Simulation summary

formula, symmetry, case, functional, remark, result
bixbyite In₂O₃, Ia3̄, "P dopant on an In site, charge +2, C2 symmetry, local vibrational mode: the highest of 4", r²SCAN, -, fraction of the mode's kinetic energy localized on the defect's P atom 0.49; proportion of the vibrational mode's kinetic energy carried by an O neighbour 1.56 Å away from the P of the defect (greater share of 2 such neighbours) 0.24; KE(O)/KE(mode) for O at 1.56 Å from defect P (lower ratio of 2 such atoms) 0.24; vibration angle of the defect's P atom from a ⟨110⟩ direction 5 °
short-circuited TaC(111)/wz-Al₀.₆₇Sc₀.₃₃N(0001)/TaC(111) heterostructure with each electrode terminated by its C plane, -, "tFE = 8 cation layers, ordered alloy (minority-cation zigzag chains), B1-TaC strained to match the FE, single domain, abrupt electrode/FE interfaces", PBEsol on r²SCAN+rVV10 geometries, the same calculation in HSE06 missed its lab check, n-type Schottky barrier with polarisation pointing away from the interface 1.45 eV; n-type SBH (polarization into the interface) 1.83 eV; hole Schottky barrier height with polarization pointing away from the interface 1.43 eV; EF − EV at the interface that the polarisation points towards 1.06 eV
a free-standing (100) film of 6 cation layers cut from polar orthorhombic (Pca21) Hf0.5Zr0.5O2, -, "polar axis c, Hf and Zr in alternate planes, at +1.5% biaxial strain, bare", r²SCAN+rVV10, not checked against measurements, in-plane stress along the 5.11 Å cell edge in the bulk crystal at the same strain (tensile positive) 6.57 GPa; bulk in-plane stress normal to the 5.11 Å cell axis at the film's strain (negative if compressive) 6.76 GPa; magnitude of the in-plane shear stress along the 5.11 Å cell edge in the bulk crystal at the same strain 0.01 GPa
surface step IrH(CO)₃* + H* → Ir(CO)₃* + H₂* on the Al/Ir-terminated (110) face of IrAl, -, -, rev-vdW-DF2, "this method missed its lab check; only an estimate, as no saddle converged", activation energy Ea (reference: reactants adsorbed separately) 1.19 eV
gas-phase dissociative ionization e⁻ + SnMeBr3 → SnBr3⁺ + CH3 + 2 e⁻, -, -, PBE0-D3(BJ)//ωB97X-D3(BJ), not checked against measurements, thermodynamic threshold energy at 0 K 10.93 eV
C at the Σ5 (210)[001] symmetric tilt grain boundary in bcc Nb, -, one solute atom per 0.98 nm², r²SCAN, only its sign was checked against measurements, "change in Griffith work of interfacial separation per solute atom (Rice-Wang, negative if embrittling), solute at the energetically preferred site on either fracture surface 0.49 eV; solute-induced change in work of separation, with the solute at its most stable site on either fracture surface 0.08 J/m²"
"loss of H from cyclo[C(C(CH)(CH₃))CHCHC(CH₃)CHCH]* to the surface, giving cyclo[C(C(CH)(CH₃))CHCHC(CH₂)CHCH]* + H*, on Ru(101̄1)", -, -, r²SCAN+rVV10//rev-vdW-DF2, not checked against measurements, "reaction energy relative to isolated adsorbed species, without coadsorbate interactions -0.69 eV"
bare monoclinic HfO2(-111), -, "Cl atom (bonded to Zr) of intact adsorbed ZrCl4, coverage 0.76 per nm²", r²SCAN+rVV10, "partly dissociated, with a bond stretched by over 18%", length of the Cl–Zr bond 2.35 Å; height above the topmost non-hydrogen atom of the adsorbate-free surface 3.5 Å
A15 Nb₃Ga, Pm3̄n, geometry optimized at the r²SCAN level, PBEsol + Boltzmann transport with a constant relaxation time, the same calculation in r2SCAN missed its lab check on Hall coefficients for a constant mean free path; the lattice has imaginary phonons at 295 K in one or more functionals; the mean Hall coefficient's sign depends on the scattering that is assumed, "ordinary RH at 295 K (low-field limit, negative if electron-like) 0.386 ×10⁻¹⁰ m³/C"
gaseous SnMe(NH2)2, -, name: diamido(methyl)tin, binary-encounter-Bethe (BEB) theory on Hartree-Fock orbitals with an ωB97M-V threshold, not checked against measurements, electron-impact ionisation rate coefficient for Maxwellian electrons at kT = 2 eV 6.6e-16 m³/s; electron-impact ionisation rate coefficient for Maxwellian electrons at kT = 3 eV 3.9e-15 m³/s; electron-impact ionisation rate coefficient for Maxwellian electrons at kT = 5 eV 2e-14 m³/s; electron-impact ionisation rate coefficient for Maxwellian electrons at kT = 10 eV 9.3e-14 m³/s
amorphous SiO₂ with a monoclinic HfO₂(001) overlayer, -, O atom (bonded to 1 Si at 1.59 Å and 1 Hf at 1.99 Å with an angle of 130°; bonded to the added Hf; 1.9 Å into the amorphous SiO2 from the interface) at interstitial Hf (charge +4; 1.4 Å into the amorphous SiO2 from the interface) in a stack, HSE06 ΔSCF, atoms' shifts narrowly missed their lab check; one small model of the interface; includes a wider rearrangement of the stack; atoms move off their sites, O 1s core-level shift relative to the same atom in the defect-free structure 0.37 eV
a 2-atom Mn cluster on monolayer WS2, -, lowest heaped or upright form, r²SCAN+rVV10, "the heaped form may be barely stable, or a saddle; its magnetic state differs between methods", "minimum Mn–Mn distance within the cluster 2.64 Å; closest contact with a surface S atom 2.40 Å; qB(cluster) 0.63 e; ms of the cluster (Hirshfeld, net) 9.6 μ_B; E_adh, frozen free-cluster reference (positive = bound) 0.95 eV"